Calculated properties

Q: What does r2SCAN+rVV10 give for Cu_Fe in FePd3 (space group P63/mmc, #194) (1 in every 6 substituted)?
A: The electronic DOS in a window of about ±0.4 eV centered on the Fermi energy is 0.743 states/eV per atom, the spin polarization near E_F is -41.00 %, the net magnetic moment of the simulation cell (spin only) is 22 μ_B and the largest single-site spin moment (m_max) is 3.576 μ_B.

Task: estimate the optB88-vdW result for I_i^0 in AgHg2I5 (space group P1, #1) (32-atom supercell, elemental reference states) (remark: doubtful: it includes the strain energy of another functional's geometry).
Answer: E_form -0.80 eV

Q: What does r²SCAN give for Cs2SrZn2Se4(010) surface (space group C2/m, #12) (film thickness 8.4 Å)?
A: The E_vac − E_CBM is 2.29 eV.

Q: What does rVV10 give for a sheet of Bi3Sb3S4Te5 (space group P1) (2 layers)?
A: The CBM effective mass is 0.12 m₀.

Q: What does TASK give for Mn_V in tetragonal scheelite bismuth vanadate (1 in every 4 substituted)?
A: The net magnetic moment of the simulation cell (spin only) is 2 μ_B and the largest single-site spin moment (m_max) is 1.978 μ_B.

Q: What does r²SCAN give for a neutral Al-on-Cu antisite (site 2 of 2) in Ag3Cu2Al (space group P3m1) (24-atom cell)?
A: The electronic DOS in a window of about ±0.4 eV centered on the Fermi energy is 0.285 states/eV per atom.

Task: estimate the r²SCAN result for Fe_Al in orthorhombic yttrium orthoaluminate (1 in every 8 substituted) (remark: doubtful: two programs disagree under PBEsol).
Answer: net magnetic moment of the simulation cell (spin only) 5 μ_B and largest single-site spin moment (m_max) 4.030 μ_B

Task: estimate the HSE result for Ag4SbSe4(110) surface (space group C2/m, #12) (film thickness 14.7 Å).
Answer: computed band gap 0.00 eV